Computed values

Compound, Symmetry, Functional, Result, experiment
Mn3SbN, "P-4m2, tetragonal", DFT-r2SCAN, maximum local moment m_max 3.78 μ_B; saturation magnetisation μ_0M_s 0.00 T; spin polarization ratio at the Fermi energy (absolute value) 0.0 %; energy of the lowest non-ferromagnetic order relative to the ferromagnetic state -335 meV per magnetic atom, "Mn3SbN (T1 tetragonal (c/a > 1), P4/mmm): ordered moment = 4.3 μB (for Mn, Mn(I,II) sites, total moment, neutron diffraction)"
GdGaH, "Cmcm, orthorhombic", DFT-r2SCAN, net spin moment 0.00 Bohr magnetons per atom, -
Cs5Rb3Pt4, Pm, DFT-r2SCAN, net spin moment 0.00 Bohr magnetons per atom, -
Lu2Po2Se, "R-3m, rhombohedral", r2SCAN+rVV10, volumetric mass density 8.97 g/cm^3; energy relative to competing phases 91 meV per atom; atomization energy per atom 4.76 eV per atom, -
Be3ONF, R3m, r2SCAN+rVV10, formation energy per atom -2.39 eV per atom, -
B2O3, "Cmcm, orthorhombic", DFT-r2SCAN, volumetric mass density 2.32 g/cm^3; energy relative to competing phases 35 meV per atom; atomization energy per atom 6.69 eV per atom, "B2O3 (amorphous, vitreous): density = 1.8766 g/cm³ (273 K); B2O3 (phase not stated): cohesive energy = 3145.7 kJ/mol (298 K, standard enthalpy of atomisation)"
Y2CI2, R-3m, r2SCAN+D4, computed band gap 0.82 eV, -
Cr3IrO6F2, "Cmmm, orthorhombic", DFT-r2SCAN, maximum local moment m_max 2.28 μ_B; saturation magnetisation μ_0M_s 0.67 T; spin polarization ratio at the Fermi energy (absolute value) 100 %; energy of the lowest non-ferromagnetic order relative to the ferromagnetic state 35 meV per magnetic atom, -